ordered W0.5Mo0.5N (R3, No. 146), under biaxial strain of -1.2% in the (11-20) plane by DFT (PBEsol) => atomic volume 9.7 Å^3/atom